Calculated properties

According to DFT (r2SCAN), zincblende MgS has a 11 component of the elastic stiffness tensor in Voigt notation of 75.2 GPa, a 12 component of the elastic stiffness tensor in Voigt notation of 52.3 GPa and a 44 component of the elastic stiffness tensor in Voigt notation of 32.1 GPa.
At the HSE06 with spin–orbit coupling level, holes in Na2UW2O10 (space group P-1) (remark: The holes are so heavy that they may hop rather than move in bands, which the calculation assumes) shows a S (600 K, doping 1e+18 cm⁻³) of 734 μV/K, a S (600 K, doping 1e+19 cm⁻³) of 535 μV/K, a S (600 K, doping 1e+20 cm⁻³) of 337 μV/K and a S (600 K, doping 1e+21 cm⁻³) of 138 μV/K.
According to DFT (r2SCAN), SrCaSn (space group Pnma) has a rate of change of the top mode's frequency with pressure of 6.9 cm-1/GPa, a Grüneisen parameter of the highest-frequency mode of 1.17, a lowest Grüneisen parameter among modes from 50 cm-1 upward of 0.6 and a B0 of 32 GPa.
At the DFT (r2SCAN) level, KAu(NO3)4 (space group P2_1/c) shows a calculated direct band gap with SOC of 2.62 eV.
At the DFT (r2SCAN) level, Zn2GeSiN4 (space group P2_1) shows a 46 component of the elastic stiffness tensor in Voigt notation of -1.1 GPa.
According to DFT (r2SCAN), TbNbO4 (space group C2/c) (remark: without LO-TO splitting) has a highest Γ-point phonon frequency of 812 1/cm.
According to DFT (r2SCAN), Ba2LaSbO6 (space group C2/m) has a distance between the nearest antimony and oxygen atoms of 2.00 Å, a distance between the nearest lanthanum and oxygen atoms of 2.36 Å and a distance between the nearest barium and oxygen atoms of 2.75 Å.
At the r2SCAN+rVV10 level, spinel Y2CdSe4 shows a calculated VBM–CBM gap of 1.05 eV.
According to r2SCAN with spin–orbit coupling, Sr3In5 (space group Cmcm) (remark: The undoped crystal's own electrons and holes change the coefficient by 10 μV/K or more up to 10²¹ per cm³ at 300 K, up to 10²¹ at 600 K and up to 10²¹ at 900 K, and the second set's often at heavier doping and lower temperature too. Those values hang on the overlap, and on giving electrons and holes the same relaxation time. r2SCAN can close a real gap. HSE06 gives these bands no gap) has an undoped conductivity σ along lattice vector c divided by scattering time τ at 300 K of 85 ×10¹⁸ per Ω m s, an undoped conductivity σ along lattice vector c divided by scattering time τ at 600 K of 83 ×10¹⁸ per Ω m s and an undoped conductivity σ along lattice vector c divided by scattering time τ at 900 K of 82 ×10¹⁸ per Ω m s.
At the DFT (r2SCAN) level, Ca2LaAgF8 (space group I4/mmm) (T = 300 K) shows an intragranular κ_lat along the a axis (grain size 100 nm) of 2.3 W/m·K, a lattice thermal conductivity along the b axis within a single 100 nm grain of 2.3 W/m·K and a c-axis lattice thermal conductivity of a single 100 nm grain of 2.1 W/m·K.
According to DFT (r2SCAN), BiMg2GaO6 (space group R3) (remark: signs depend on the cell's orientation) has an optical-phonon contribution to the Pockels tensor element r13 of 2.76 pm/V, an optical-phonon contribution to the Pockels tensor element r11 of -0.22 pm/V, an optical-phonon contribution to the Pockels tensor element r22 of -0.01 pm/V, an optical-phonon contribution to the Pockels tensor element r33 of 1.50 pm/V, an optical-phonon contribution to the Pockels tensor element r51 of 0.11 pm/V and an optical-phonon contribution to the Pockels tensor element r41 of 0.10 pm/V.
According to HSE06 with spin–orbit coupling, holes in TeO2 (space group P-1) has a S (600 K, doping 1e+18 cm⁻³) of 770 μV/K, a S (600 K, doping 1e+19 cm⁻³) of 572 μV/K, a S (600 K, doping 1e+20 cm⁻³) of 373 μV/K and a S (600 K, doping 1e+21 cm⁻³) of 172 μV/K.
According to HSE06 with spin–orbit coupling, PdGeS (space group Pca21) has a Seebeck coefficient at zero doping and 300 K with 1/τ(E) ∝ DOS(E) of -709 μV/K, a Seebeck coefficient at zero doping and 600 K with 1/τ(E) ∝ DOS(E) of -378 μV/K and a Seebeck coefficient at zero doping and 900 K with 1/τ(E) ∝ DOS(E) of -261 μV/K.
At the PBEsol with spin–orbit coupling level, Zr2IrSi2 (space group P4/mbm) shows an unscreened plasma frequency of 2.2 eV, an rms electron speed at EF of 0.24 ×10⁶ m/s, a total DOS at the Fermi level (both spins) of 0.53 per eV per atom, an EPC constant λ of 0.36, a transport EPC parameter of 0.38 and an energy below which phonons contribute 50% of the transport coupling constant λtr of 18 meV.
At the r2SCAN with spin–orbit coupling level, electrons in Hf2ZrGeO8 (space group I-42m) shows a maximum power factor divided by relaxation time at 300 K of 13 ×10¹⁰ W/(m K² s), a maximum power factor divided by relaxation time at 600 K of 13 ×10¹⁰ W/(m K² s) and a maximum power factor divided by relaxation time at 900 K of 12 ×10¹⁰ W/(m K² s).
According to DFT (r2SCAN), BaMg3GeN4 (space group Cm) (T = 300 K) has a third-order force as a percentage of the second-order force for classical thermal displacements of 16, a percentage contribution of four-phonon processes to the scattering of heat-carrying phonons of 6 and a percentage contribution of tunneling to thermal conductivity of 3.
According to r2SCAN and r2SCAN+rVV10, Y2Ag2Te3S (space group Cm) has an index of refraction for z polarization of 3.004, an index of refraction for a-polarized light of 3.081 and an index of refraction for b-polarized light of 3.118.
At the r2SCAN+U level, ScVSbO6 (space group C2/c) shows a first moment of the normalized scandium partial phonon density of states of 240 1/cm, a first moment of the normalized vanadium partial phonon density of states of 317 1/cm, a first moment of the normalized antimony partial phonon density of states of 230 1/cm and a first moment of the normalized oxygen partial phonon density of states of 459 1/cm.
At the r2SCAN with spin–orbit coupling level, holes in Ag2Te (space group P2_12_12_1) (remark: The undoped crystal's own electrons and holes change the coefficient by 10 μV/K or more up to 10²⁰ per cm³ at 300 K, up to 10²⁰ at 600 K and up to 10²⁰ at 900 K, and the second set's often at heavier doping and lower temperature too. Those values, of which some even have their sign reversed, hang on the overlap, and on giving electrons and holes the same relaxation time. r2SCAN can close a real gap. HSE06 gives these bands no gap) shows a S (300 K, doping 1e+18 cm⁻³) of 2 μV/K, a S (300 K, doping 1e+19 cm⁻³) of 8 μV/K, a S (300 K, doping 1e+20 cm⁻³) of 34 μV/K and a S (300 K, doping 1e+21 cm⁻³) of 34 μV/K.
At the r2SCAN+rVV10 level, C2H10N2O12S4Zn3 (space group C2/c) shows a first moment of the normalized nitrogen partial phonon density of states of 716 1/cm, a first moment of the normalized hydrogen partial phonon density of states of 1766 1/cm, a first moment of the normalized zinc partial phonon density of states of 173 1/cm, a first moment of the normalized carbon partial phonon density of states of 831 1/cm, a first moment of the normalized sulfur partial phonon density of states of 496 1/cm and a first moment of the normalized oxygen partial phonon density of states of 454 1/cm.
According to PBEsol on HSE06 bands, holes in β-TeO3 (remark: At their thermal speed the carriers would travel less than 0.5 nm between collisions, so transport in bands, which the calculation assumes, doesn't hold) has a 300 K effective mass for conductivity in the a direction of 4.2 m_e and a m*_cond (∥ c, 300 K) of 2.5 m_e.
According to DFT (r2SCAN), ZnPdO3 (space group R-3) has a single-axis rms displacement u_rms (Zn, 298 K) of 0.081 Å, a single-axis rms displacement u_rms (Pd, 298 K) of 0.059 Å and a single-axis rms displacement u_rms (O, 298 K) of 0.077 Å.
According to r2SCAN+rVV10, SiH (space group P-3m1) has a max. phonon frequency of 2205 1/cm, a mean phonon frequency of 718 1/cm, a Debye temperature from the mean phonon frequency of 1377 K, a largest phonon band gap of 1391 1/cm, an E_ZPE of 133.5 meV atom⁻¹ and a mass-specific isochoric heat capacity at 298 K of 0.987 J g⁻¹ K⁻¹.
According to r2SCAN+rVV10, NaAcPo2 (space group R-3m) (remark: without LO-TO splitting) has a highest Γ-point phonon frequency of 137 1/cm.